DFT results

When Ba2BiIn (space group Amm2) is calculated with PBE, the average DOS within approximately ±0.2 eV of the Fermi level is 0.641 states/eV per atom and the Fermi velocity averaged over the Fermi surface is 3.075 10⁵ m/s.
We ran PBEsol on AgAu4 (space group C2/m) and found that its average DOS within approximately ±0.2 eV of the Fermi level is 0.276 states/eV per atom.
We ran rev-vdW-DF2 on HfMoS2Te2 (space group P3m1) (+1.6% (0001) biaxial strain) and found that its average DOS within approximately ±0.2 eV of the Fermi level is 0.374 states/eV per atom, its total energy per atom referenced to zero strain is 4.260 meV per atom and its mean in-plane normal stress in the tension-positive convention is 1.895 GPa.
When ordered Hf0.5Zr0.5CuSi2 (space group P4mm) (+1% (001) biaxial strain) is calculated with PBE, the average DOS within approximately ±0.2 eV of the Fermi level is 0.405 states/eV per atom, the total energy per atom referenced to zero strain is 2.244 meV per atom and the mean in-plane normal stress in the tension-positive convention is 2.344 GPa.
When AuPdTi2 (space group Pmm2) is calculated with PBE, the average DOS within approximately ±0.2 eV of the Fermi level is 1.124 states/eV per atom and the Fermi velocity averaged over the Fermi surface is 2.665 10⁵ m/s.
When Ba2FeTaO6 (space group P4/mmm) (+1.5% shear strain between [001] and [110]) is calculated with PBE, the average DOS within approximately ±0.2 eV of the Fermi level is 0.243 states/eV per atom, the electron spin polarization in an energy window around EF is -43.81 % and the largest on-site spin moment is 3.898 μB.
When AlC2N (space group Pmm2) is calculated with PBEsol, the average DOS within approximately ±0.2 eV of the Fermi level is 0.096 states/eV per atom.
When NbTi (space group Cmmm) (at the lattice parameters of NbMn) is calculated with PBEsol, the average DOS within approximately ±0.2 eV of the Fermi level is 1.299 states/eV per atom and the Fermi velocity averaged over the Fermi surface is 4.430 10⁵ m/s.
We ran r²SCAN on CrMoO6 (space group P4/mmm) and found that its average DOS within approximately ±0.2 eV of the Fermi level is 0.355 states/eV per atom and its largest on-site spin moment is 1.019 μB.
When a two-dimensional (2D) nanosheet of Mo3ReS8 (isotropic in-plane strain of -1%) is calculated with PBE, the average DOS within approximately ±0.2 eV of the Fermi level is 0.469 states/eV per atom.
When Cr4ZnSiC2 (space group P-6m2) (-1.6% biaxial strain in the (0001) plane) is calculated with PBE, the average DOS within approximately ±0.2 eV of the Fermi level is 0.703 states/eV per atom.
When Co2NiSi3 (space group P4/mmm) (at the lattice parameters of RuCo2Si3) is calculated with r²SCAN, the average DOS within approximately ±0.2 eV of the Fermi level is 0.614 states/eV per atom.
When Si2CGe (space group Pmm2) is calculated with PBEsol, the average DOS within approximately ±0.2 eV of the Fermi level is 0.137 states/eV per atom and the Fermi velocity averaged over the Fermi surface is 5.035 10⁵ m/s.
We ran r²SCAN on GeSb2Se4 (space group R-3m) (remark: doubtful) and found that its average DOS within approximately ±0.2 eV of the Fermi level is 0.339 states/eV per atom.
We ran TPSS on WTaSe3Te (space group P3m1) and found that its average DOS within approximately ±0.2 eV of the Fermi level is 0.644 states/eV per atom.
When AlB2-type ZrB2 (space group P6/mmm) (+2.4% uniaxial strain along [11-20]) is calculated with r²SCAN, the average DOS within approximately ±0.2 eV of the Fermi level is 0.103 states/eV per atom, the total energy per atom referenced to zero strain is 9.537 meV per atom and the tension-positive uniaxial stress is 12.21 GPa.